Simulation summary

Calculations on As4S4Sc7Sr in Cmmm, No. 65 with r2SCAN yield a magnetic moment of 0.00 Bohr magnetons per atom.
With r2SCAN, we obtain for SrTa4O11 in P6322 a G of 37 GPa and a modulus of elasticity of 103 GPa.
With r2SCAN, we obtain for a (110) slab of trizinc diborate (Zn3(BO3)2) in P-1, No. 2 an ionization potential of 6.57 eV.
With r2SCAN, we obtain for Ag3P6Sn5 in I-42m, No. 121 an ε_elec from r2SCAN of 15.48.
Calculations on Fe3O12P3Sr in Imma, No. 74 with r²SCAN+U yield a magnetic moment of 0.00 Bohr magnetons per atom.
Calculations on fresnoite-type K2O8V3 with r²SCAN+U yield a volume per atom of 16.1 Å^3/atom.
Calculations on Ni3GeV4O16 in P2/m with r²SCAN+U yield a bulk modulus B0 of 101 GPa.
With r²SCAN+U, at 300 K with vibrations, we obtain for Ca8Cu7F32Pb in Cmmm, No. 65 an atomic volume at 300 K with phonon contributions (r2SCAN+U) of 13.17 Å^3/atom.
With HSE06, we obtain for C2MgO6Sc6 in Cmcm, No. 63 a computed energy gap of 0.75 eV.
Calculations on BiRh2Sb in P2_1/m, No. 11 with r²SCAN+D4 yield a bulk modulus B0 of 136 GPa.
With HSE06+D3, we obtain for F3Pb in P4_2/mcm, No. 132 a computed energy gap of 3.48 eV.
With r2SCAN, we obtain for Al6Sc2Ti(116) surface in I4_1/amd, No. 141 a WF of 4.24 eV.
Calculations on F12S2Si(10-17) surface in R-3, No. 148 with r²SCAN+rVV10 yield a γ_surf of 0.18 J/m².
With r2SCAN, we obtain for orthorhombic disilver chromate(001) surface (spin polarisation off) a γ_surf of 0.38 J/m².
Calculations on CaHf2ZrN4 in R-3m with r2SCAN yield a G of 162 GPa and a modulus of elasticity of 390 GPa.
With r²SCAN+rVV10, we obtain for CsNd8Co8Si8 in Cmmm a G of 16 GPa and a modulus of elasticity of 40 GPa.